1. MoRh2Al intermetallic in P4/mmm, tetragonal, neutral molybdenum-site vacancy, 32-atom cell: HISS D(E) averaged from about 0.4 eV below to about 0.4 eV above EF 0.352 states/eV per atom
2. Mg3Y3Rh2Zn intermetallic in P31m, trigonal, substitutional titanium impurity at the yttrium site, 1 in 9: DFT (r2SCAN) D(E) averaged from about 0.4 eV below to about 0.4 eV above EF 0.658 states/eV per atom
3. FeTlO3 (iron thallium oxide) in R-3, rhombohedral: PBEsol+SOC (remark: not the ground state) D(E) averaged from about 0.4 eV below to about 0.4 eV above EF 0.395 states/eV per atom, largest local magnetic moment (spin contribution) 2.019 Bohr magnetons, largest orbital moment magnitude on any atom 0.004 Bohr magnetons
4. LaRh6Sn4 intermetallic in P-6m2, hexagonal, substitutional indium impurity at the tin site (6-fold site), 25% In: optB88-vdW D(E) averaged from about 0.4 eV below to about 0.4 eV above EF 0.568 states/eV per atom
5. Ca3PdAg2 intermetallic in P4/mmm, tetragonal, neutral calcium-site vacancy (14-fold site), 24-atom cell: DFT (r2SCAN) (remark: doubtful) D(E) averaged from about 0.4 eV below to about 0.4 eV above EF 0.475 states/eV per atom
6. Ba4Pd5Rh3Cd4 intermetallic in Cm, monoclinic: DFT (r2SCAN) D(E) averaged from about 0.4 eV below to about 0.4 eV above EF 0.546 states/eV per atom, BaPd2Cd–BaRh2Cd mixing energy (Pmmn endmembers as reference) 28.76 meV atom⁻¹
7. Co2Al3 intermetallic in P-3m1, trigonal: DFT (PBEsol) D(E) averaged from about 0.4 eV below to about 0.4 eV above EF 0.740 states/eV per atom
8. Ti2WSi2 (titanium tungsten silicide) in P4/mbm, tetragonal, neutral tungsten-site vacancy, 30-atom cell: DFT (PBEsol) D(E) averaged from about 0.4 eV below to about 0.4 eV above EF 0.511 states/eV per atom
9. V2MoAl intermetallic in P42/mmc, tetragonal: DFT (r2SCAN) D(E) averaged from about 0.4 eV below to about 0.4 eV above EF 1.129 states/eV per atom
10. Y4InSe3 (yttrium indium selenide) in I4/mmm, tetragonal: WC D(E) averaged from about 0.4 eV below to about 0.4 eV above EF 0.313 states/eV per atom
11. GaIn5Se2Te4 in P3m1, trigonal, neutral tellurium-site vacancy (site 4 of 4), 36-atom cell: SOGGA D(E) averaged from about 0.4 eV below to about 0.4 eV above EF 0.373 states/eV per atom
12. HfGa7 intermetallic in Fm-3m, cubic, substitutional tin impurity at the gallium site (next to 12 Ga), 1 in 28: hybrid DFT (HSE06) D(E) averaged from about 0.4 eV below to about 0.4 eV above EF 0.388 states/eV per atom
13. Cr2Rh intermetallic in Fd-3m, cubic, substitutional gold impurity at the rhodium site, 1 in 8: HSE12 (remark: doubtful: the cell isn't fully relaxed) D(E) averaged from about 0.4 eV below to about 0.4 eV above EF 0.388 states/eV per atom
14. ScIrO4 (scandium iridium oxide) in P21/c, monoclinic: DFT (r2SCAN) D(E) averaged from about 0.4 eV below to about 0.4 eV above EF 0.565 states/eV per atom
15. Fe2Co5Ni intermetallic in I4/mmm, tetragonal, neutral antisite nickel on the cobalt sublattice (next to 8 Co and 4 Fe), 32-atom cell: DFT (r2SCAN) (remark: doubtful: two programs disagree under PBEsol) D(E) averaged from about 0.4 eV below to about 0.4 eV above EF 0.718 states/eV per atom, near-EF spin polarization -64.47 %
16. As3Sc4Te in Cmmm, orthorhombic, substitutional lutetium impurity at the scandium site (next to 5 As and 1 Te), 1 in 16: DFT (PBEsol) D(E) averaged from about 0.4 eV below to about 0.4 eV above EF 0.293 states/eV per atom
17. Sc8P3S4O in R-3m: hybrid DFT (HSE06) D(E) averaged from about 0.4 eV below to about 0.4 eV above EF 0.317 states/eV per atom
18. Y8GeSe3S3 in R-3m, neutral Se vacancy, 30-atom cell: HISS D(E) averaged from about 0.4 eV below to about 0.4 eV above EF 0.373 states/eV per atom
19. TiNbMoAl2 intermetallic in P-1, triclinic: DFT (PBEsol) D(E) averaged from about 0.4 eV below to about 0.4 eV above EF 0.729 states/eV per atom, Ti2MoAl2–Nb2MoAl2 mixing energy (C2/m endmembers as reference) 1.772 meV atom⁻¹
20. TaNi3 intermetallic in P63/mmc, hexagonal: HSEsol D(E) averaged from about 0.4 eV below to about 0.4 eV above EF 0.303 states/eV per atom
21. Mg4Au3Ga intermetallic in P4/mmm, tetragonal, substitutional tin impurity at the gallium site, 1 in 4: AM05 (remark: doubtful) D(E) averaged from about 0.4 eV below to about 0.4 eV above EF 0.283 states/eV per atom
22. Ta17VN18 (tantalum vanadium nitride) in R3m, rhombohedral: SG4 D(E) averaged from about 0.4 eV below to about 0.4 eV above EF 0.066 states/eV per atom
23. Ta2CoAl3 in R-3m, neutral Ta vacancy, 24-atom cell: HISS+SOC (remark: doubtful: the run may have ended in a false, metastable or unconverged electronic or spin state) D(E) averaged from about 0.4 eV below to about 0.4 eV above EF 0.314 states/eV per atom
24. ZrNb3C3 (zirconium niobium carbide) in R3m, rhombohedral, substitutional hafnium impurity at the zirconium site, 1 in 4: rMS-RPBEl D(E) averaged from about 0.4 eV below to about 0.4 eV above EF 0.541 states/eV per atom
25. ScHf3N4 in Pm-3m: DFT (PBEsol) D(E) averaged from about 0.4 eV below to about 0.4 eV above EF 0.280 states/eV per atom
26. Ti6ZnAs2 (titanium zinc arsenide) in P31m, trigonal, neutral antisite titanium on the zinc sublattice, 54-atom cell: DFT (r2SCAN) D(E) averaged from about 0.4 eV below to about 0.4 eV above EF 0.728 states/eV per atom
27. YSi3 (yttrium silicide) in I4/mmm, tetragonal, substitutional tin impurity at the silicon site (site 2 of 2), 1 in 24: DFT-LDA D(E) averaged from about 0.4 eV below to about 0.4 eV above EF 0.382 states/eV per atom
28. ZrNbAl4 intermetallic in F-43m, cubic, substitutional titanium impurity at the zirconium site, 1 in 4: OFR2 D(E) averaged from about 0.4 eV below to about 0.4 eV above EF 0.437 states/eV per atom
29. Pt3S5SnTe3 in P1, triclinic, substitutional selenium impurity at the tellurium site (site 3 of 3), 1 in 6: mBEEF D(E) averaged from about 0.4 eV below to about 0.4 eV above EF 0.156 states/eV per atom
30. C5Ge3Si6Sn2 in Pm, monoclinic, neutral germanium-site vacancy (site 3 of 3), 32-atom cell: DFT (PBEsol) D(E) averaged from about 0.4 eV below to about 0.4 eV above EF 0.169 states/eV per atom
31. HfTiNi2Ge4 (hafnium titanium nickel germanide) in P4mm, tetragonal: hybrid DFT (HSE06) D(E) averaged from about 0.4 eV below to about 0.4 eV above EF 0.443 states/eV per atom
32. Nb3S4 (niobium sulfide) in P63/m, hexagonal, substitutional ruthenium impurity at the niobium site, 1 in 12: GFN1-xTB (tight binding) D(E) averaged from about 0.4 eV below to about 0.4 eV above EF 0.820 states/eV per atom